Computed values

At the HSE06 hybrid DFT level, V_O-F_O in Hf1 O2 [Pca21, no. 29] (charge 0, spin 1/2, on the O site with 3 Hf at a mean 2.10 Å and the O site with 4 Hf at a mean 2.18 Å, about C1 symmetry, nucleus: Hf with 7 O at 2.04 to 2.27 Å, 3.49 Å from the atom with the most spin) (remark: hardly checked against measurements for such a metal; the electron may be partly the host's own; the orbital term is left out, and may be large; the isotropic part lacks core polarization) shows a ¹⁷⁷Hf principal hyperfine coupling constant (smallest in magnitude) of 8.64 MHz, an intermediate-magnitude principal value of the ¹⁷⁷Hf hyperfine tensor of 9.36 MHz and a hafnium-177 hyperfine interaction tensor eigenvalue farthest from zero of 10.2 MHz.